First-principles data

crystal & system & functional & remark & Ru–H bond length [Å] & min. Ru-Ru bond distance [Å] & max. Ru-Ru bond distance [Å] & ruthenium–carbon bond distance to the adsorbate [Å] \\
\hline
bare Ru(0001) & surface Ru atom (bonded to H and 9 Ru, and to C of the adsorbate; 0.1 Å above the adsorbate-free surface's top heavy atom) beside reacted MeCHO (split into C2H3O (on Ru) and H (on Ru)), coverage 0.99 per nm² & r2SCAN+rVV10 & other products may be lower & 1.84 & 2.67 & 2.77 & 2.02 \\